First-principles data

CuCo2S4(111) surface [Fd-3m, #227], terminated by a half layer of Co, with Cu beneath / r2SCAN / vertical relaxation of surface cobalt (negative towards the centre of the slab) -0.27 Å
Er(SeO3)Cl(010) surface [Pnma, #62], O-terminated, with ErSeOCl beneath / r2SCAN / vertical relaxation of surface oxygen (negative towards the centre of the slab) 0.03 Å
ThSiSe(103) surface [I4/mmm, #139], terminated by a half layer of Si, with Se beneath / r2SCAN / vertical relaxation of surface silicon (negative towards the centre of the slab) -0.62 Å
LaAlH6 [R-3m], (10-10) surface, ending in H over 2 H and LaAl / r2SCAN / vertical relaxation of surface hydrogen (negative towards the centre of the slab) 0.03 Å
BaMnBiF(100) surface [P4/nmm, #129], BaMnBiF-terminated, with BaMnBiF beneath / r2SCAN+rVV10 / vertical relaxation of surface barium (negative towards the centre of the slab) -0.15 Å / vertical relaxation of surface manganese (negative towards the centre of the slab) -0.37 Å / vertical relaxation of surface bismuth (negative towards the centre of the slab) 0.18 Å / vertical relaxation of surface fluorine (negative towards the centre of the slab) -0.12 Å
Sc2Mo3Si4(100) surface [Pnma, #62], terminated by a half layer of Sc, with Si, Mo3Si2, Si, Si, Mo3Si2, Si, 4 Sc and Si beneath / r2SCAN / vertical relaxation of surface scandium (negative towards the centre of the slab) -0.15 Å
YAlO3 perovskite(100) surface, terminated by 2 O, with Y beneath / r2SCAN / vertical relaxation of surface oxygen (negative towards the centre of the slab) -0.19 Å
MnPSe3 [R-3], (01-12) surface, ending in half a plane of Se over Mn, 2 Se and P / r2SCAN+rVV10 / vertical relaxation of surface selenium (negative towards the centre of the slab) -0.01 Å
Y2MoO6 [C2/c], (100) surface, ending in O over O and Y / r2SCAN / vertical relaxation of surface oxygen (negative towards the centre of the slab) 0.03 Å
Ta4Rh5Sb5(110) surface [I-4, #82], terminated by a half layer of Sb, with Rh beneath / r2SCAN / vertical relaxation of surface antimony (negative towards the centre of the slab) -0.17 Å
Ba3Sc(CO3)F7(110) surface [Cmcm, #63], Ba-terminated, with 3 F beneath / r2SCAN / vertical relaxation of surface barium (negative towards the centre of the slab) -0.21 Å
Y2PdGa(10-1) surface [P2_1/m, #11], Y-terminated, with Y and Ga beneath / r2SCAN / vertical relaxation of surface yttrium (negative towards the centre of the slab) -0.13 Å
HoMnSi [Pnma], (100) surface, ending in Ho over Mn / r2SCAN / vertical relaxation of surface holmium (negative towards the centre of the slab) -0.18 Å
alpha-MoSi2 [I4/mmm], (110) surface, ending in MoSi2 over MoSi2 / r2SCAN / vertical relaxation of surface molybdenum (negative towards the centre of the slab) -0.09 Å / vertical relaxation of surface silicon (negative towards the centre of the slab) -0.01 Å
HfTiN(110) surface [Cmmm, #65], terminated by a half layer of N, with Hf beneath / r2SCAN / vertical relaxation of surface nitrogen (negative towards the centre of the slab) -0.34 Å
3C-SiC(110) surface [F-43m, #216], SiC-terminated, with SiC beneath / r2SCAN / vertical relaxation of surface silicon (negative towards the centre of the slab) -0.24 Å / vertical relaxation of surface carbon (negative towards the centre of the slab) -0.01 Å
AlTaO4(110) surface [Pbcn, #60], O-terminated, with Al beneath / r2SCAN / vertical relaxation of surface oxygen (negative towards the centre of the slab) 0.28 Å
BaGdO2(0001) surface [R-3m, #166], terminated by a half layer of Ba, with O beneath / r2SCAN / vertical relaxation of surface barium (negative towards the centre of the slab) -0.14 Å
triclinic CuWO4 [P-1], (100) surface, ending in half a plane of Cu over 2 O, 2 O, W, W, 2 O, 2 O and 2 Cu / r2SCAN / vertical relaxation of surface copper (negative towards the centre of the slab) -0.87 Å
ordered Hf0.5Zr0.5O2(111) surface [P4/nbm, #125], O-terminated, with 2 O beneath / r2SCAN / vertical relaxation of surface oxygen (negative towards the centre of the slab) -0.01 Å
Sr2ZrTaO6(001) surface [C2/m, #12], terminated by a half layer of Zr, with O beneath / r2SCAN / vertical relaxation of surface zirconium (negative towards the centre of the slab) -0.57 Å
ZnGa4As4S(11-20) surface [R3m, #160], ZnGa4As4S-terminated, with ZnGa4As4S beneath / r2SCAN / vertical relaxation of surface zinc (negative towards the centre of the slab) -0.59 Å / vertical relaxation of surface gallium (negative towards the centre of the slab) -0.42 Å / vertical relaxation of surface arsenic (negative towards the centre of the slab) 0.28 Å / vertical relaxation of surface sulfur (negative towards the centre of the slab) -0.15 Å
Ba3Sr4O7(107) surface [Immm, #71], O-terminated, with Ba3Sr4O5 beneath / r2SCAN / vertical relaxation of surface oxygen (negative towards the centre of the slab) -0.17 Å
Sc2AuGa2(100) surface [P4/mbm, #127], Sc-terminated, with Ga beneath / r2SCAN / vertical relaxation of surface scandium (negative towards the centre of the slab) -0.14 Å